First-principles data

ordered Mg0.75Zn0.25Se0.25Te0.75 [Cm, #8], (100) plane strained biaxially by +1.5%; DFT-PBEsol; volume: 31 Å³ per atom
ordered AlAs0.4P0.6 [R3m, #160]; optB88-vdW (remark: doubtful: it includes the strain energy of another functional's geometry); energy of formation: -0.7 eV per atom